Calculated properties

crystal & symmetry & case & method & computed electronic band gap [eV] \\
\hline
Ta$_3$TiC$_2$Pb$_2$ & P3m1 & constrained to the Ta$_3$TiC$_2$Ge$_2$ lattice & rev-vdW-DF2 & 0.00 \\